Simulation summary

## rhombohedral yttrium(III) selenide (R$\bar{3}$m), sheet, 3-layer-thick film
PET-OMat-S+D3(BJ) (machine-learned potential) results
cleavage energy: 0.3 J/m²